Calculated properties

LC-ωPBE-D3(BJ)/SMD//B3LYP-D4 run on aqueous cleavage of the Si-N bond of Si(NH2)2(OH)-NHSiH3 (a cluster model of silicon nitride) by water (helped by NH4⁺), 3 additional explicit water molecules, 1 M etchant, associative mechanism (remark: this method missed its lab check; ωB97M-V's Si-N barriers are far below those from measured etch rates) finished: Gibbs energy of activation at 25 °C taken as the largest increase from the reactants or any preceding minimum = 44.2 kJ mol⁻¹, log10(k_Eyring/s⁻¹) per bond at 25 °C with 1 mol/L etchant = 5.1
transition-state theory on rev-vdW-DF2//r²SCAN+rVV10 run on bare tungsten(110), reaction [C5H14NSi]* + AlMe3 → Me* + [C5H14NSi]AlMe2* (AlMe3 = trimethylaluminium) at a full inhibitor layer of (dimethylamino)trimethylsilane (bound by SiMe3(NMe2) → SiC5H14N* + ½ H2; 2.0 per nm²), in-plane cell area 1.48 nm², pressure of the gas 10 Pa (remark: not checked against measurements; from a constrained structure, not a true saddle; with estimated vibrations) finished: common logarithm of the forward reaction rate coefficient (per second, from the adsorbed state) at 250 °C = 8.8
ωB97M-V//ωB97X-D3(BJ) run on gas-phase dissociation BBr3(thf)⁻ (in loosely held pieces) → BBr3⁻ + THF, thf: tetrahydrofuran (remark: not checked against measurements) finished: energy of dissociation at 0 K = 0.33 eV
B3LYP-D4/C-PCM run on NH3-assisted hydrolysis of the Si–O bond in the SiO2 cluster model Si(OH)3-OSi(OH)3 in aqueous solution, 3 additional explicit water molecules, 1 M etchant, associative mechanism (remark: this method missed its lab check) finished: free energy difference at 25 °C between the two points that fix the ωB97M-V barrier (upper minus lower) = 48.5 kJ mol⁻¹
PBE0-D3(BJ) on r²SCAN+rVV10 geometries run on Si40O40N18C10H14 model of amorphous SiOCN with 11 at.% hydrogen, one N2 molecule, deepest energy well in a single cell, centered 2.8 Å from the closest atom of the undisturbed matrix, with a closest contact of 2.56 Å between N and H (remark: not checked against measurements; the glass is a bond-switching model; for the intact gas, which may also react with the glass) finished: E(host + dissolved gas) − E(host) − E(free gas) = -0.30 eV
hybrid DFT (HSE06) run on interstitial H in amorphous In-Ga oxide (In:Ga = 1:2), 180-atom sample no. 2 (remark: a learned potential made the glass; the activation energy is too high, to judge by measurements) finished: minimax barrier for long-range diffusion starting at the lowest-energy site, charge state +1 = 1.34 eV
DFT (r2SCAN) run on Ti-substituted Pca2₁ HfO2, 6.25% of cation sites, (001) film under -3% biaxial strain, one quasirandom Hf30Ti2O64 supercell, lowest of the unconstrained polarization-reversal paths found, 32 f.u. reversed (remark: not checked against measurements; the path passes a structure below both polar states) finished: ferroelectric switching barrier = 27.4 meV per formula unit
DFT (r2SCAN) run on H interstitial in an amorphous Ga-Zn mixed oxide (Ga:Zn = 1:5 by moles of metal), total charge -1, r(H–Zn)₁ = 1.63 Å, r(H–Zn)₂ = 1.69 Å, r(H···O) = 2.72 Å to the nearest O (remark: a learned potential made the glass; this method's wavenumbers just missed their lab check) finished: maximum harmonic vibrational wavenumber of H = 1673 cm⁻¹, Bader charge on H = -0.45 e
PBE0-D3(BJ)/SMD//B3LYP-D4 run on breaking of the Si-O bond of Si(OCH2CH3)3-OCH2CH3 by acid hydrolysis with H3O⁺ as the aqueous etchant, 3 additional explicit waters, etchant concentration 1 mol/L, associative mechanism, alternative to the lowest-energy path located (remark: this method missed its lab check; probably too high, as the hydronium must stay beside the bond) finished: Gibbs energy of activation at 25 °C taken as the largest increase from the reactants or any preceding minimum = 86.0 kJ mol⁻¹
RPBE//rev-vdW-DF2 run on the reaction CH2CC(O)CHCCC* → CHCC(O)CHCCC* + H* on Ir(211) (remark: not checked against measurements) finished: energy change of the surface reaction, each species adsorbed on its own = -0.41 eV
RPBE//rev-vdW-DF2 run on O2 adsorbed on the Ni/Si-terminated NiSi(111) surface (remark: the same calculation in rev-vdW-DF2 missed its lab check on binding energies) finished: harmonic free energy of adsorption at 10 Pa and 200 °C = -1.30 eV, harmonic free energy of adsorption at 10 Pa and 300 °C = -1.06 eV, harmonic free energy of adsorption at 10 Pa and 400 °C = -0.81 eV
PBE0-D3(BJ)/SMD//B3LYP-D4 run on the aqueous cleavage of the Si-O bond of Si(OH)2-O in the ring Si(OH)2O(Si(OH)2O)3 (a cluster model of SiO2) by HF, 3 further explicit waters, etchant at 1 mol/L, associative path (remark: this method missed its lab check) finished: Gibbs free energy of association of the separated reactants into the reactant complex at 25 °C = -1.2 kJ mol⁻¹, free energy of TS1 (Si–F formation with H transfer) relative to the isolated reactants at 25 °C = 54.0 kJ mol⁻¹, free energy of intermediate 1 (adduct) at 25 °C with respect to the separated reactants = 16.3 kJ mol⁻¹, Gibbs free energy of the second intermediate (adduct) relative to the separated reactants at 25 °C = 32.9 kJ mol⁻¹, Gibbs energy of the third reaction intermediate (adduct) minus the summed Gibbs energies of the individual reactants at 25 °C = 30.1 kJ mol⁻¹, fourth transition-state free energy with respect to infinitely separated reactants (silicon–oxygen bond cleavage, 25 °C) = 33.8 kJ mol⁻¹
DFT (r2SCAN) run on hexagonal tungsten carbide (WC) (space group P-6m2), Ni diffusion via vacancies, replacing tungsten, with a tungsten-site vacancy as its partner finished: net Bader charge of the Ni atom in the transition state = 0.49 e, local magnetic moment on Ni in the transition state = 0.0 μB, relaxation volume ΔV_rel at the transition state = -1.8 Å³, shortest Ni-C interatomic distance at the saddle point = 2.16 Å, shortest Ni-W interatomic distance at the saddle point = 2.73 Å
hybrid DFT (HSE06) run on nitrogen-on-oxygen substitutional defect in amorphous indium-gallium-zinc oxide (In:Ga:Zn molar ratio of 4:2:3), avg. over sites (remark: a learned potential made the glass; not checked against measurements, and a related check on crystals missed; the RPA puts such levels lower in energy) finished: E_CBM - E(+/-) = 0.75 eV
HSE06 + Boltzmann transport with a constant mean free path run on monoclinic Ca2Ir2Si (calcium iridium silicide) (space group C2/c), r2SCAN-relaxed structure, b < c < a (remark: the same calculation in r2SCAN missed its lab check; so anisotropic that a polycrystal's value can lie far from the mean) finished: direction-averaged initial slope dρ_H/dB of the ordinary Hall resistivity at 295 K (negative if electron-like) = 2.77 ×10⁻¹⁰ m³/C
RPA+rSE@PBEsol//r²SCAN+rVV10 run on AlCl3/Si(100)-(2×1) with NH2 and H on opposite ends of each dimer and every NH2 on the same side of the row, associative (non-dissociative) adsorption at 0.85 nm⁻² (remark: not checked against measurements; counts from the monomer, though the vapour can be largely dimers) finished: E_slab+ads − E_slab − E_ads,free = -2.09 eV